First-principles data

Si cluster model Si(SiH₃)₃-H undergoing Si-H oxidation by H₂O₂ in water, 1 further explicit water, etchant at 1 mol/L, multistep oxidation | r2SCAN-D4/SMD//B3LYP-D4 (remark: this method missed its lab check) | Gibbs free energy of the reactant complex relative to the separated reactants at 25 °C 28.1 kJ/mol | free energy of the Si–O bond-forming transition state TS1 relative to the isolated reactants at 25 °C 138.0 kJ/mol | ΔG_IM relative to the sum of the isolated reactants (adduct intermediate, T = 25 °C) 127.3 kJ/mol | TS2 free energy at 25 °C referenced to infinitely separated reactants (H-O bond making, Si-H and O-O bond breaking) 125.6 kJ/mol | product-complex free energy at 25 °C, referenced to the free reactants -378.1 kJ/mol
indium gallium oxide (amorphous, 1 In per 5 Ga), Ga atom (bonded to 4 O at 1.81 to 1.89 Å) (the higher in coupling of 2 such), defect-free, quenched sample 4 | HSE06 on r2SCAN geometries (remark: such values missed their lab check; a learned potential made the glass) | C_Q (e²qQ/h) of ⁷¹Ga 19.0 MHz
beta-Ga2O3 (C2/m), Ca on Ga's site next to Zr on Ga's site, charge +1, spin 1/2, on the Ga site with 6 O at a mean 2.00 Å and the Ga site with 6 O at a mean 2.00 Å, about C1 symmetry, nucleus: Zr with 6 O at 1.96 to 2.18 Å, part of the defect, 5.15 Å from the atom with the most spin | r2SCAN on HSE06 geometries (remark: the isotropic part is numerically unsure by about 3 MHz; the isotropic part lacks core polarization; in a test radical the isotropic part was over 25% off the all-electron value) | isotropic hyperfine parameter a for zirconium-91 0.12 MHz
gallium zinc oxide (amorphous, 1 Ga per 5 Zn), O atom (neighbours Zn at 1.89 Å (which has 2 O), Zn at 2.00 Å (4 O), Zn at 2.02 Å (4 O), Zn at 2.04 Å (4 O); 3.28 Å from the defect) at an O vacancy holding one H (charge 0; as H on metal; the missing O was bonded to 4 Zn; nearest metals Zn at 1.9 Å, Zn at 2.0 Å, Zn at 2.1 Å, Zn at 2.4 Å and Zn at 3.6 Å) | HSE06 on r2SCAN geometries (remark: not checked against measurements; a learned potential made the glass; this form is never the stable one in HSE06) | isotropic hyperfine interaction constant of the ¹⁷O nucleus -39.5 MHz | smallest-magnitude ¹⁷O A-tensor principal component -30.6 MHz | ¹⁷O hyperfine tensor eigenvalue of second-largest magnitude -30.8 MHz | largest-magnitude ¹⁷O A-tensor principal component -57.1 MHz
wolfram (Im-3m, #229), ordered alloy formed by replacing 1 out of every 16 W atoms with Ni, neutral W15Ni cell of symmetry Pm-3m, in tension along [100], other stresses relaxed | RPBE | σ_true at 1% tensile strain 3.18 GPa | σ_true at 2.5% tensile strain 7.56 GPa | σ_true at 5% tensile strain 13.8 GPa | σ_true at 7.5% tensile strain 18.7 GPa | σ_true at 10% tensile strain 21.2 GPa | σ_true at 12.5% tensile strain 22.0 GPa
interfacial W at coincident Ir(111)/w-AlN(000-1) (N-terminated), one solute atom per 0.77 nm², matched at 4:3 surface cells, rotated by 30°, AlN strained by 1% and 1% | DFT-r2SCAN (remark: not checked against measurements; an idealized interface, with no sites tried inside the AlN; the fracture surfaces are metastable; includes a transfer of charge that parted faces wouldn't have) | ΔE_seg^s, bulk Ir substitutional site → AlN fracture surface (negative if segregation is favored) -0.13 eV
cubic diamond (carbon), Sn_C-Be_C complex, charge +1, spin 1/2, about Cs symmetry, nucleus: C with 4 C at 1.52 to 1.56 Å, 1.52 Å from the atom with the most spin, mean of 2 alike | r2SCAN on HSE06 geometries | Voronoi atomic spin population ρ 0.013 electrons
aqueous cleavage of the Si-O bond of Si(OH)F2-OH by two HF, 3 further explicit waters, etchant at 1 mol/L, its parts already together, associative path | ωB97M-V/SMD//B3LYP-D4 (remark: this method missed its lab check) | gas-phase electronic component of the free-energy barrier at 25 °C 1.4 kJ/mol | implicit solvation term in ΔG‡ (25 °C) -21.5 kJ/mol | ΔZPE term of the free-energy barrier ΔG‡ at 25 °C 4.9 kJ/mol | thermal contribution to the activation enthalpy (excluding zero-point energy) at 25 °C -2.2 kJ/mol | ΔG‡ − ΔH‡ at 25 °C (entropic term, −TΔS‡) 57.0 kJ/mol
indium gallium oxide (amorphous, 1 In per 1 Ga), O atom (bonded to 2 In and 1 Ga; 3.53 Å from the defect) at interstitial H (charge -1; as a hydroxyl; nearest metals Ga at 2.4 Å, In at 2.5 Å, In at 2.6 Å, Ga at 2.6 Å and Ga at 2.8 Å) | LAK on r2SCAN geometries (remark: such values missed their lab check; a learned potential made the glass; it may ionize in a larger cell; metals trap two of the electrons, and in HSE06 such forms are almost never as stable as charge +1; includes a lasting rearrangement of the glass) | ¹⁷O quadrupole coupling constant (C_Q) 5.23 MHz
F on O's site in amorphous In-Ga-Zn oxide (In:Ga:Zn = 3:1:1), mean over sites | DD-PBE0 (remark: a learned potential made the glass; not checked against measurements; a lower hop is often missed; one hop doesn't show how mobile it is) | lowest F hopping barrier, q = +1 1.50 eV
hafnium zirconate (Pc, #7), Cr_Hf defect, polar orthorhombic phase, Hf and Zr in alternate (001) planes, charge +1, spin 1/2, about C1 symmetry, nucleus: O with 2 Zr at 2.12 to 2.39 Å, 1 Cr at 2.13 Å and 1 Hf at 2.26 Å, 2.13 Å from the atom with the most spin | r2SCAN on HSE06 geometries (remark: may be spin-contaminated; in a test radical the isotropic part was over 25% off the all-electron value) | Fermi contact hyperfine coupling a_iso of ¹⁷O -0.22 MHz | ¹⁷O dipolar hyperfine coupling T (A∥ = a_iso + 2T) 1.86 MHz
In–N oxidation by H₂O₂(aq) in InN modeled as the In(OH)₂(H₂O)-NH₂ cluster, 3 further explicit waters, etchant at 1 mol/L, multistep oxidation | r2SCAN-D4/SMD//B3LYP-D4 (remark: this method missed its lab check; includes the metal's uptake of water; the metal may hold too few waters) | ΔG_TS1 referenced to the separate reactants (In–O bond making and H transfer, T = 25 °C) -2.2 kJ/mol
zinc-blende GaAs (F-43m), Cu on Ga's site next to a vacancy of As, charge -1, atom: Cu with 3 As at 2.30 to 2.31 Å, part of the defect | HSE06 ΔSCF on r2SCAN geometries (remark: such values missed their lab check, which had only other elements; one k-point can split like atoms by about 0.3 eV) | Cu 2p binding energy minus that of copper substituting for gallium in charge state -2 0.46 eV
one Nb atom on free-standing monolayer 1H-MoTe2 with one Te vacancy in the upper face | HSE06+rVV10 on r2SCAN+rVV10 geometries (remark: the same calculation in r2SCAN+rVV10 missed its lab check; the top is a crossing of two electronic states) | transition-state energy for penetration relative to the free atom -2.99 eV | transition-state energy for passing through the sheet, relative to an adatom on the pristine sheet -0.68 eV
amorphous InGaZnO4 (cooled at 3 K/ps), O atom (neighbours Ga at 1.92 Å (which has 5 O), Zn at 1.97 Å (3 O), In at 2.30 Å (5 O), In at 2.37 Å (6 O); 3.67 Å from the defect) at an O vacancy (charge +2; the missing O was bonded to 1 In, 1 Ga and 1 Zn; nearest metals Zn at 2.3 Å, Zn at 2.8 Å, Ga at 3.0 Å, Ga at 3.0 Å and In at 3.2 Å) | r2SCAN with a full core hole (remark: such values missed their lab check; a learned potential made the glass) | O K-edge absorption onset shift relative to the same atom without the defect 0.21 eV | ΔE_centroid (O K-edge XAS, relative to the same atom without the defect) -0.13 eV
one fluorine atom introduced into the amorphous Hf₄₁Si₁₁N₄₈ structure, mean over cells, most stable site half filled in equilibrium with ideal F2 gas | PBEsol on rescaled r2SCAN geometries (remark: not checked against measurements; a most stable site has a host atom moved to another place, and a lower one may have been missed; a learned potential made the glass) | gas pressure at 25 °C as log₁₀(p/bar) -156.8 | gas pressure at 100 °C as log₁₀(p/bar) -123.7 | gas pressure at 400 °C as log₁₀(p/bar) -65.0
bilayer of GaSe-type GaInS2 (S-Ga-In-S from the bottom) on SnS2 in AbC AbbA stacking, sites lettered from the bottom, anions in capitals, strained to a common lattice | rev-vdW-DF2 (remark: not checked against measurements) | calculated bandgap 0.9 eV
reaction Co(CH₂CHCH₂)(CO)₃* → Co(CH₂CHCH₂)(CO)₂* + CO* on Si-terminated CoSi₂(111) whose surface already holds 5.4 CH₃ per nm², 1.49 nm² cell | harmonic transition-state theory on r2SCAN+rVV10//rev-vdW-DF2 (remark: the same calculation in rev-vdW-DF2 missed its lab check on clean surfaces' barriers; the surface itself rearranges; any barrier to entering the layer is left out; only an estimate, as no saddle converged; may be too fast, as any rise to the separated fragments isn't counted) | log10 of the probability of reaction per impinging gas molecule at 300 °C, provided the layer does not block it -0.4
Ge(110), with one H on each top Ge atom, etch step (*Ge)(*GeH)2GeF + HF(g) → (*GeH)2GeF2 + *GeH (HF breaking the Ge-Ge back bond), 1.36 nm² cell | HSE06-D3(BJ)//r2SCAN+rVV10 (remark: r2SCAN+rVV10 missed its lab check on barriers) | forward barrier from the adsorbed state 1.90 eV | transition-state energy relative to the separated reactants 1.50 eV | activation energy of the reverse reaction 1.37 eV
wurtzite ZnO (P63mc), Re on Zn's site, net spin 1 μB at charge +4 and 2 μB at charge +3 | DFT-HSE06 (remark: an unsure charge correction) | ΔQ in the one-dimensional configuration coordinate diagram (+4/+3) 3.04 amu^½ Å | max. atomic displacement, +4/+3 0.19 Å
bixbyite In₂O₃(111) with a fluorinated surface holding 10.1 F per nm², etch step *InF4 + HCl(g) → *InF4-Cl + H (on 1 F) (HCl splitting its H-Cl bond), 1.78 nm² cell | RPBE//r2SCAN+rVV10 (remark: not checked against measurements; a barrierless path may exist; other bonds change too; the product isn't quite the equation's; the surface has many forms, and lower ones may exist) | activation energy of the reverse reaction 0.32 eV
gallium zinc oxide (amorphous, 2 Ga per 1 Zn), 24 Zn atoms, defect-free, quenched sample 8 | DFT-r2SCAN (remark: not checked against measurements; a learned potential made the glass) | standard deviation of the initial-state Zn 1s core-level shift across atoms 0.38 eV | most negative deviation of the initial-state zinc 1s binding energy from its mean -0.59 eV | maximum initial-state Zn 1s binding-energy shift relative to the mean over these atoms 0.78 eV
α-cristobalite SiO₂(101) surface with 4.9 single silanol groups per nm², band of the bend of OH bonded to Si (the lower in wavenumber of 2 such; one mode per cell) at the reacting site before the step O-Ru(C5H5)* + H2O + H2O → O-Ru(OH)* + CpH + H2O (earlier: RuCp2 binds at O-H and loses Cp as CpH), 1.6 nm² cell | DFT-PBEsol (remark: not checked against measurements) | per-cell infrared absorption intensity for light polarized normal to the surface 8.8 km/mol
H diffusion along the coincidence interface of Mo(110) with N-terminated TiN(111), matched at 14:13 surface cells, rotated by 0.8°, TiN strained by 0.2% and -2.7% | RPBE (remark: the same calculation in r2SCAN missed its lab check; an idealized interface) | E_m(H_i) along [-111] 0.66 eV | E_m(H_i) along [1-12] 0.66 eV
(100) surface of Si₀.₅Ge₀.₅ in the 2×1 reconstruction with one H at each end of every dimer, etch step (*Ge)2(*GeH)Si(OH) + H2O(g) → (*Ge)2Si(OH)2 + *GeH2 (H2O breaking the Si-Ge dimer bond), at the Si that starts bonded to O at 1.66, Ge at 2.39, Ge at 2.39 and Ge at 2.46 Å, whose 2.46 Å bond breaks, 1.22 nm² cell | r2SCAN+rVV10 (remark: one random arrangement of the alloy) | change in zero-point energy from the adsorbed reactant to the transition state -0.02 eV | vibrational zero-point correction to ΔE_ads of the unreacted molecule 0.08 eV
acid hydrolysis of the Si-O bond in Si(OH)₃-OH by aqueous H₃O⁺, 2 further explicit waters, etchant at 1 mol/L, associative path | LC-ωPBE-D3(BJ)/SMD//B3LYP-D4 (remark: this method missed its lab check; probably too high, as the hydronium must stay beside the bond) | Gibbs free energy of activation ΔG‡ at 25 °C for the greatest climb from the reactants or any previously reached minimum 59.3 kJ/mol | log₁₀(k_TST/s⁻¹) per bond (25 °C, [etchant] = 1 M) 2.4
zinc blende ZnO with Li on 8.33% of the cation sites and Al on 8.33% of the cation sites, stress-free, one quasi-random Zn40Li4Al4O48 cell | r2SCAN+rVV10 (remark: not checked against measurements) | energy relative to the wurtzite phase -2.3 meV per formula unit
indium gallium oxide (amorphous, 3 In per 1 Ga), O atom (bonded to 3 In; 3.06 Å from the defect) at an O vacancy (charge 0; the missing O was bonded to 2 In and 2 Ga; nearest metals Ga at 1.5 Å, Ga at 1.7 Å, In at 2.5 Å, In at 2.7 Å and In at 3.6 Å) | DFT-r2SCAN (remark: not checked against measurements; a learned potential made the glass; with the core hole its sign may differ) | initial-state O 1s binding energy relative to the average for oxygen in the defect-free film -0.86 eV | initial-state oxygen 1s core-electron binding energy minus that of the same atom without the defect 0.10 eV
gaseous SnClI2, name: chlorodiiodotin | binary-encounter-Bethe (BEB) theory on G0W0 levels//ωB97X-D3(BJ) (remark: not checked against measurements) | total EI cross section (10 eV) 0.151 Å² | total EI cross section (12 eV) 1.78 Å² | total EI cross section (15 eV) 5.38 Å² | total EI cross section (20 eV) 10.2 Å² | total EI cross section (30 eV) 15.7 Å² | total EI cross section (50 eV) 18.6 Å²
CuAu-ordered GaAlAs₂ (P-4m2, #115), Ptᵢ defect, an ordered alloy | DD-RSH-CAM (remark: a lower state may be missing; a further charge may be stable; this method missed its lab check) | highest stable charge state 1 e | lowest stable charge state 0.00 e
conversion of adsorbed 1,3-cyclohexadiene into cyclo[CH₂CHCHCHCHCH]* and H* on Ru(0001) precovered with 4.9 C₂H₅/nm², 1.02 nm² cell, chd: 1,3-cyclohexadiene | harmonic transition-state theory on RPBE//rev-vdW-DF2 (remark: the layer has a lower arrangement that the search missed; the layer rearranges into a higher form than its reference, and a lower one may exist; the search may have missed a lower arrangement of the layer; may be too fast, as any rise to the separated fragments isn't counted; the reactant is unbound in this method, so this means little) | log10 of the forward rate constant in s⁻¹ at 200 °C 10.5 | log10 of the forward rate constant in s⁻¹ at 300 °C 11.0 | log10 of the forward rate constant in s⁻¹ at 400 °C 11.3
vacant oxygen site near the boundary between amorphous SiO₂ and the (-201) face of β-phase Ga₂O₃, 5.1 Å into the amorphous SiO2 from interface 1, total charge 0, reaction: Si-Si + H2O → Si-OH + H-Si | RPBE + transition-state theory with a kT/h prefactor (remark: one path at one site in one model; an end point may not be fully relaxed; not checked against measurements) | log10 k_f (k_f in s⁻¹, ZPE-corrected) at 125 °C 2.8 | log10 k_f (k_f in s⁻¹, ZPE-corrected) at 400 °C 7.1